| compound | system | method | result |
|---|---|---|---|
| transition state of the gas-phase abstraction reaction between WOF4 and SiCl3 to give WOF3 and SiCl3F | on the doublet surface | ωB97X-D3(BJ) | imaginary frequency magnitude 766 cm-1; length of the additional W-Si bond between the two reactants 3.24 angstrom; Mayer bond order of the extra tungsten–silicon bond connecting the two reactant fragments 0.20; length of the additional W-Cl bond between the two reactants 3.01 angstrom; Mayer bond order of the extra tungsten–chlorine bond connecting the two reactant fragments 0.18; length of the additional F-Si bond between the two reactants 2.30 angstrom |
| 1st TS of Ta-O scission in Ta2O5 wet etching (etchant H3PO4, water solvent, cluster model TaO(OH)2-OTaO(OH)2) | 3 further explicit waters, etchant at 1 mol/L, a path on which the metal first binds the new group; at this point: Ta-O forms | B3LYP-D4/C-PCM | imaginary frequency magnitude 95 cm-1 |
| transition state of the gas-phase oxidative addition Ir(C2H4)(acac) + CH3OH → IrH(C2H4)(CH3O)(acac) | singlet path; acac: acetylacetonate | ωB97X-D3(BJ) | imaginary frequency magnitude 1125 cm-1; sum of Hirshfeld atomic charges Σq over the fragment from reactant 1 0.09 e |
| TS of the Ir(PF3)4 + H2 abstraction channel in the gas-phase reaction of H atoms with IrH(PF3)4 | on the doublet surface | ωB97X-D3(BJ) | imaginary frequency magnitude 561 cm-1; sum of Hirshfeld atomic charges Σq over the fragment from reactant 1 -0.01 e; net unpaired spin population on the atoms from the first reactant 0.20 |
| transition state of the gas-phase abstraction reaction between AlF3 and GeH3 to give AlF2 and GeH3F | on the doublet surface | ωB97X-D3(BJ) | imaginary frequency magnitude 88 cm-1; length of the additional Al-Ge bond between the two reactants 3.01 angstrom; Mayer bond order of the extra aluminum–germanium bond connecting the two reactant fragments 0.30; sum of Hirshfeld atomic charges Σq over the fragment from reactant 1 -0.33 e; net unpaired spin population on the atoms from the first reactant 0.79 |
| transition state of the gas-phase ligand exchange B(CH3)3 + Si(CH3)3(N(CH3)2) → B(CH3)2(N(CH3)2) + Si(CH3)4 | on the singlet surface | ωB97X-D3(BJ) | imaginary frequency magnitude 307 cm-1; length of the additional B-Si bond between the two reactants 2.56 angstrom; Mayer bond order of the extra boron–silicon bond connecting the two reactant fragments 0.15; sum of Hirshfeld atomic charges Σq over the fragment from reactant 1 -0.07 e |
| Ti(CH3O)2Br2 + CH3OH → Ti(CH3O)3Br + HBr protolysis transition state in the gas phase | on the singlet surface | ωB97X-D3(BJ) | imaginary frequency magnitude 465 cm-1; sum of Hirshfeld atomic charges Σq over the fragment from reactant 1 -0.09 e |
| gas-phase insertion TS for SiHCl3 + GeH2 → GeH3SiCl3 | on the singlet surface | ωB97X-D3(BJ) | imaginary frequency magnitude 116 cm-1; sum of Hirshfeld atomic charges Σq over the fragment from reactant 1 -0.01 e |
| MoOCl3I + HI → MoOCl2I2 + HCl protolysis transition state in the gas phase | on the singlet surface | ωB97X-D3(BJ) | imaginary frequency magnitude 343 cm-1; sum of Hirshfeld atomic charges Σq over the fragment from reactant 1 -0.11 e |
| TS for the homogeneous vapor-phase exchange of ligands that converts In(CH3)3 and BBr3 into In(CH3)2Br and BBr2CH3 | on the singlet surface | ωB97X-D3(BJ) | imaginary frequency magnitude 311 cm-1; sum of Hirshfeld atomic charges Σq over the fragment from reactant 1 -0.05 e |
| transition state of the gas-phase abstraction TaH3Cp2 + NH2 → TaH2Cp2 + NH3 | on the doublet surface | ωB97X-D3(BJ) | imaginary frequency magnitude 129 cm-1; sum of Hirshfeld atomic charges Σq over the fragment from reactant 1 0.07 e; net unpaired spin population on the atoms from the first reactant 0.16 |
| transition state of the gas-phase oxidative addition NbHCp2 + H2O → NbH2Cp2(OH) | on the singlet surface | ωB97X-D3(BJ) | imaginary frequency magnitude 1312 cm-1; sum of Hirshfeld atomic charges Σq over the fragment from reactant 1 0.19 e |